amorphous InGaZnO4 of low density (4.75 g/cm³), In atom (with a share of the trapped electrons; neighbours O at 2.14, 2.17, 2.19 and 2.54 Å; nearest metal Ga at 2.62 Å; 1.91 Å from the defect) at an O vacancy (charge 0; the missing O was bonded to 2 In and 1 Ga; nearest metals Ga at 1.9 Å, In at 1.9 Å, In at 2.4 Å, Zn at 3.3 Å and Zn at 3.4 Å) by r2SCAN ΔSCF (remark: not checked against measurements; a learned potential made the glass; the structure isn't a minimum in HSE06) -> ΔE$_{B}$(In 3d) with respect to the pristine-film In average 0.12 eV
bixbyite In2O3 in Ia-3, Nb on In's site, charge +2, on the In site with 6 O at 2.13 to 2.23 Å, atom: In with 6 O at 2.15 to 2.32 Å, 3.4 Å from the defect by PBEsol ΔSCF on r2SCAN geometries (remark: such values missed their lab check, which had only other elements) -> In 3d core-level shift relative to the same site in the perfect crystal 0.79 eV, In 3d binding energy minus its site-averaged value in the defect-free lattice 0.75 eV
In-Ga-Zn oxide (amorphous, 4:2:3 metal atomic ratio), In atom (with a share of the trapped electrons; neighbours O at 2.08, 2.13, 2.23 and 2.52 Å; nearest metal Ga at 2.69 Å; 1.69 Å from the defect) at an O vacancy (charge 0; the missing O was bonded to 1 In, 1 Ga and 1 Zn; nearest metals Ga at 1.5 Å, In at 1.7 Å, Zn at 2.3 Å, In at 3.2 Å and Zn at 3.4 Å) by r2SCAN ΔSCF (remark: not checked against measurements; a learned potential made the glass) -> ΔE$_{B}$(In 3d) with respect to the pristine-film In average -0.02 eV
amorphous In-Ga oxide (In:Ga = 3:1), In atom (with a share of the trapped electrons; neighbours O at 2.14, 2.18, 2.23 and 2.35 Å; nearest metal Ga at 2.70 Å; 3.79 Å from the defect) at an O vacancy holding one H (charge -1; as H on metal; the missing O was bonded to 1 In and 2 Ga; nearest metals Ga at 1.8 Å, In at 2.0 Å, Ga at 2.7 Å, Ga at 3.0 Å and Ga at 3.5 Å) by r2SCAN ΔSCF (remark: not checked against measurements; a learned potential made the glass; it may ionize in a larger cell; metals trap two of the electrons, and in HSE06 such forms are almost never as stable as charge +1; without the cell's charged background, about 0.2 eV higher per unit of positive charge) -> ΔE$_{B}$(In 3d) with respect to the pristine-film In average -0.52 eV
a-HfO$_{2}$ on a-InGa$_{3}$Zn$_{2}$O$_{8}$, In atom (bonded to 6 O at 2.13 to 2.19 Å; 5.0 Å into the amorphous InGa3Zn2O8 from the interface) in a stack by r2SCAN ΔSCF on HSE06 geometries (remark: atoms' shifts narrowly missed their lab check; one small model of the interface) -> In 3d core-level shift with respect to the mean binding energy in the a-InGa$_{3}$Zn$_{2}$O$_{8}$ interior -0.02 eV